* Sn3Cu2Ag (space group R-3c): r2SCAN+SOC mean atomic volume 20.1 Å³ per atom
* SrMg₅O₆ (space group C2/m): hybrid DFT (HSE06) mean atomic volume 10.7 Å³ per atom
* W₂Mo₃S₉Se (space group Cm): rVV10 mean atomic volume 18.8 Å³ per atom
* SnSi (space group Cm): SevenNet-0 (machine-learned potential) (remark: doubtful: it relaxed to a cell whose proportions differ from the given one's by over 8%) mean atomic volume 27.2 Å³ per atom
* Sr₃AsP (space group P3m1): PET-OMAD-S (machine-learned potential) mean atomic volume 30.6 Å³ per atom
* SrNa₂Se₂ (space group P-3m1): BEEF-vdW mean atomic volume 28.7 Å³ per atom
* Mg4Rh2Ag3 (space group P-3m1): DFT (r2SCAN) mean atomic volume 16.2 Å³ per atom
* Sc₃Si (space group Pnma): DFT (r2SCAN) mean atomic volume 21.9 Å³ per atom
* RaCd₂P₂ (space group P-3m1): PET-MAD-S 1.6 (machine-learned potential) mean atomic volume 27.2 Å³ per atom
* Nb3VO10 (space group P1): hybrid DFT (HSE06) mean atomic volume 13.4 Å³ per atom
* Mg₂Rh (space group I4/mmm): SevenNet-l3i5 (machine-learned potential) mean atomic volume 17.1 Å³ per atom
* Ag2CdSiS4 (space group Pmn21): PET-OMAD-S+D3(BJ) (machine-learned potential) mean atomic volume 20.8 Å³ per atom
* CdAc2O4 (space group Fmmm): DFT (PBEsol) (remark: doubtful: it relaxed to a cell whose proportions differ from the given one's by over 8%) mean atomic volume 16.5 Å³ per atom
* SrGeS₃ (space group Pm-3m): DFT (r2SCAN) mean atomic volume 21.9 Å³ per atom
* ScPd₂Pb (space group Fm-3m): OFR2 mean atomic volume 18.0 Å³ per atom
* NiCo₂Pt (space group P3m1): hybrid DFT (HSE06) mean atomic volume 12.9 Å³ per atom
* Al5P2Sb3 (space group Imm2): DFT (r2SCAN) mean atomic volume 25.5 Å³ per atom
* Cu₂HgSiSeTe₃ (space group Cm): PET-OMat-S (machine-learned potential) mean atomic volume 27.3 Å³ per atom
* ZrTiCu (space group I4mm): DFT (PBEsol) mean atomic volume 16.7 Å³ per atom
* RbCrCl₃ (space group C2/c): DFT (r2SCAN) (remark: not the ground state) mean atomic volume 27.3 Å³ per atom
* AgCu2 (space group P-3m1): DFT (r2SCAN) mean atomic volume 13.6 Å³ per atom
* TiPtPdAu (space group I-4m2): DFT (PBEsol) mean atomic volume 15.2 Å³ per atom
* LiTiIrSn (space group F-43m): MACE-MPA-0 (machine-learned potential) mean atomic volume 15.6 Å³ per atom
* Ti₂PtSi₂ (space group P4/mbm): GAM mean atomic volume 14.0 Å³ per atom